Calculated properties

| formula | symmetry | system | theory | calculated energy gap [eV] |
|---|---|---|---|---|
| Ag2Ga | P-62m | +1% biaxial strain in the (0001) plane | WC | 0.00 |
| GaPSe₄ | I4̄, tetragonal | -2.4% isotropic strain within the (001) plane | HSE06@PBE | 2.28 |